TiCrIr6 (P-6m2), Fe substituting for Ir (site 2 of 2), 1 in 18
functional: r²SCAN
lattice constant a: 5.425 angstrom
c-axis lattice parameter: 4.353 angstrom
average bond length at the dopant site (12 nearest neighbors): 2.704 angstrom
relative change in mean atomic volume: 0.279 %